An ordered monolayer of the aminosilane C22H49NSi (O-H* + R-SiMe2(NMe2) → O-SiMe2R* + HNMe2, R = octadecyl) on hydroxylated monoclinic HfO2(001) at a bridging-OH density of 7.6 nm⁻² (2.53 molecules per nm², 2 per cell) was studied in r2SCAN+rVV10 on rev-vdW-DF2 geometries (remark: this kind of calculation missed its lab check; such changes were mostly too negative), where its work function change upon coating (vacuum level shift, no band bending) equals -0.32 eV. Hg_Si in 4H-SiC (4H polytype, charge -1, spin 1/2, on the hexagonal site of Si, about C1 symmetry, nucleus: Si with 4 C at 1.84 to 1.90 Å, 1.84 Å from the atom with the most spin, mean of 2 alike) was studied in DFT-HSE06, where its net unpaired spin inside the atomic Voronoi polyhedron equals 0.003 electrons, its s contribution to the site's PAW-sphere spin magnetisation equals -0.002 electrons, its site-projected net spin of p character (PAW sphere) equals -0.006 electrons and its d-orbital spin population in the atom's PAW sphere equals 0.007 electrons. Within HISS, O vacancy near the amorphous La2O3/amorphous HfO2 interface (1.3 Å into the amorphous HfO2 from interface 1, at a site bonded to 3 Hf + 1 La) (remark: one site in one model; a metastable level in HSE06; the glass itself may hold the carrier; the same calculation in HSE06 missed its lab check) is found to have an ε(0/-1) − E_VBM, a-La2O3 of 4.74 eV. Within r2SCAN+rVV10//rev-vdW-DF2, the reaction MoCp(CO)2(NO)* + O* → Mo(cyclo[CCHCHCHCH])(CO)2(NO)* + OH* on Mo(321) precovered with 10.8 O per nm² (1.67 nm² cell) (remark: the same calculation in rev-vdW-DF2 missed its lab check on clean surfaces' barriers) is found to have an activation barrier with respect to the separately adsorbed reactants of 2.96 eV. Within collision-limit rate theory on PW6B95-D3(BJ)//ωB97X-D3(BJ), the reaction of ScH2Br with H2 to form ScH3 and HBr in the gas phase (remark: the same calculation in ωB97M-V missed its lab check on rates; no saddle was found, and the real rate may be far lower) is found to have a log10 of an upper limit on the rate constant (cm³ molecule⁻¹ s⁻¹) at 100 °C in the high-pressure limit of -40.2, a log10 of an upper limit on the rate constant (cm³ molecule⁻¹ s⁻¹) at 200 °C in the high-pressure limit of -33.6, a log10 of an upper limit on the rate constant (cm³ molecule⁻¹ s⁻¹) at 300 °C in the high-pressure limit of -29.3 and a log10 of an upper limit on the rate constant (cm³ molecule⁻¹ s⁻¹) at 400 °C in the high-pressure limit of -26.2. the reaction of SiH3N(CH3)2 with CH3SH to form SiH3SCH3 and HN(CH3)2 in the gas phase was studied in PBE0-D3(BJ)//ωB97X-D3(BJ) (remark: the same calculation in ωB97M-V missed its lab check on activation energies; part of the path wasn't followed, so the barrier may be higher), where its enthalpy barrier at 298 K with respect to the free reactants on the singlet potential energy surface equals 47.6 kJ mol⁻¹. Within PBEsol on r2SCAN geometries, substitutional beryllium on an tungsten site in a-W39Si23N38 (mean over sites) (remark: not checked against measurements; a learned potential made the glass; sites were chosen for an easy hop of the host's atom) is found to have an Em into a neighbouring V_W of 0.56 eV. MeOH adsorbed on bare WC(0001), ending in W (coverage 1.14 per nm², intact) was studied in r2SCAN+rVV10 (remark: this method missed its lab check), where its electronic adsorption energy ΔE_ads, exothermic negative equals -1.01 eV.